r2SCAN on r2SCAN+rVV10 geometries predicts that a surface Zr atom (bonded to 6 O and H; 1.3 Å below the adsorbate-free surface's top heavy atom) beside reacted B2H6 (rearranged) on hydroxylated monoclinic ZrO2(-111) surface (4.5 bridging OH/nm²) (θ = 0.75 nm⁻²) (remark: other products may be lower) has a Bader charge on Zr in the ground state of 2.63 e and a final-state partial charge on Zr from Bader analysis, including the charge of the core hole of 2.67 e. DFT-r2SCAN gives the (O_i + Si_Hf) complex in HfO4Zr (space group Pc, no. 7) (defect with net charge 0 in the polar orthorhombic polymorph, (001) planes occupied alternately by hafnium and zirconium) a Bader atomic charge at a single Zr site (distance to defect centre: 3.6 Å) of 2.68 e, an O Bader charge (mean of 2 atoms, 3.8 Å from defect centre) of -1.32 e and a Bader atomic charge at a single O site (distance to defect centre: 4.5 Å) of -1.32 e. DFT-r2SCAN predicts that a Zr atom (bonded to 8 O at 2.09 to 2.67 Å; bonded to the added O; 3.7 Å into the amorphous ZrO2 from the electrode's outer plane) at interstitial O (1.9 Å into the amorphous ZrO2 from the electrode's outer plane) in a stack of TiN(001)–amorphous ZrO2–TiN(001) junction with O added at an areal density of 5.2 nm⁻² (remark: one small model of the interface; includes a wider rearrangement of the stack) has a Bader charge on Zr in the ground state of 2.67 e. DFT-r2SCAN predicts that Zr on Cu's site at the coherent twin boundary on (111) in Cu (space group Fm-3m) has a Q_Bader(Zr), site nearest the fault plane of 1.52 e, a dNN(Zr), site closest to fault plane of 2.62 Å, a QTAIM charge of Zr at a site remote from the fault of 1.51 e, a Zr nearest-neighbour distance far from the fault plane of 2.618 Å and a relaxation volume Ω_rel in the bulk-like region distant from the fault of 11.9 Å3.